First-principles data

| Compound | Space group | Theory | Result |
|---|---|---|---|
| Mg$_3$Pd$_2$Zn | P4/mmm | r2SCAN | magnitude of C$_Q$(Zn) 0.841 MHz; max. NQR freq. (Zn) 0.252 MHz |
| HfCo$_7$ | P4/mmm | r2SCAN | volume-normalised absorption cross-section of a small spherical particle in water over 400–700 nm 12 μm²/μm³; volume-normalised absorption cross-section of a small spherical particle in water over 700–1350 nm 3.7 μm²/μm³ |
| Na2Mg2Fe2(SO4)3(SeO4)3 | R3 | r2SCAN+U | electric field gradient V$_{zz}$ at Se 4.46 ×10²¹ V/m²; asymmetry parameter of the electric field gradient at Se 0.75; electric field gradient V$_{zz}$ at S 1.86 ×10²¹ V/m²; asymmetry parameter of the electric field gradient at S 0.93; magnitude of C$_Q$(S) 3.13 MHz; max. NQR freq. (S) 1.77 MHz |
| Sr$_4$AgAu$_2$ | Cm | r2SCAN | average QTAIM atomic volume of Sr 25.7 Å3; average QTAIM atomic volume of Ag 46.1 Å3; average QTAIM atomic volume of Au 45.3 Å3 |
| C$_3$H$_6$N$_{14}$O$_2$ | P-1 | r2SCAN+rVV10 | splitting of the top two valence bands 0.01 eV |
| KAgBr$_6$ | P-1 | r2SCAN+rVV10 | splitting of the top two valence bands 0.43 eV |
| Ba2Zn3Ga4Al | P-4m2 | r2SCAN | lightness (L*) 78; CIELAB a* (+ red, − green) 2; b* coordinate in CIELAB colour space -2; colour coordinate C* (CIELAB) 2 |
| YbAu$_3$ | Pmmn | r2SCAN | reflectivity at 450 nm 52 %; reflectivity at 550 nm 69 %; reflectivity at 633 nm 70 %; reflectivity at 650 nm 70 % |
| CoGaCrO$_4$ | P4$_1$22 | r2SCAN+U | elastic modulus c$_{11}$ 317 GPa; elastic modulus c$_{12}$ 107 GPa; elastic modulus c$_{13}$ 158 GPa; elastic modulus c$_{33}$ 267 GPa; elastic modulus c$_{44}$ 106 GPa; elastic modulus c$_{66}$ 54.1 GPa |
| K2ThI4Br2 | C2/m | r2SCAN + spin-orbit coupling | valence-band spin splitting 0.00 meV; k-linear spin-splitting coefficient of the valence band 0.00 eV Å; conduction-band spin splitting Δ$_c$ 0.00 meV; k-linear conduction-band spin-splitting coefficient 0.00 eV Å |
| RbGe$_3$As$_3$ | Pnma | r2SCAN + spin-orbit coupling | valence-band spin splitting 0.00 meV; k-linear spin-splitting coefficient of the valence band 0.00 eV Å; conduction-band spin splitting Δ$_c$ 0.00 meV; k-linear conduction-band spin-splitting coefficient 0.00 eV Å |
| Li$_6$NiH$_8$ | Fm-3m | r2SCAN | electron density-of-states effective mass 0.60 m₀; CB effective density of states at 300 K 1.2e+19 cm^-3; energy of the next same-spin conduction band above the lowest conduction band 0.79 eV; hole mass 0.54 m₀; effective hole mass for density of states calculations 1.5 m₀; 300 K effective density of valence-band states N$_V$ 4.8e+19 cm^-3 |